According to PBE0-D3(BJ), gaseous W(NtBu)2(NEt2)2 has a shortest W-N distance (centre to ligand) of 1.759 Å, a longest W-N distance (centre to ligand) of 1.958 Å, an intrinsic atomic orbital charge on the central W of 1.48 e and a Bader charge on the central W of 2.55 e.